Computed values

We ran r2SCAN on tetragonal PaOTe (P4/nmm, no. 129) and found that its formation energy is -2.50 eV atom⁻¹.
When tetragonal B2AsP (I-42d, no. 122) is calculated with G₀W₀@r²SCAN (with r²SCAN's spin-orbit coupling added), the calculated smallest direct gap from G0W0 with spin-orbit coupling is 2.21 eV and the calculated G₀W₀+SOC gap difference Eg(direct) − Eg(fundamental) is 0.20 eV.